Computed values

Na3AsS4 [I-43m] | PBEsol+D3 | volume 20.8 Å³ per atom
Fe$_7$Ru [Im$\bar{3}$m] | r2SCAN | energy of formation 0.02 eV per atom